Computed values

Al5P2As2Sb (space group R3m) was studied in PBEsol (remark: without LO-TO splitting), where its ω_max(Γ) equals 442 cm^-1.

the V-Ir compound VIr3 (space group P6_3/mmc) was studied in LDA (remark: doubtful), where its mean density of states in a window of roughly ±0.2 eV centred on EF equals 0.392 states/eV per atom.

Within r2SCAN, CaYPS (space group R3m) is found to have a hole effective mass (harmonic mean over directions) of 0.480 m_e.

Within PET-MAD-S 1.6+D3(BJ) (machine-learned potential), Cs2MgBrClI2 (space group Immm) is found to have a volume per atom of 38 Å³/atom.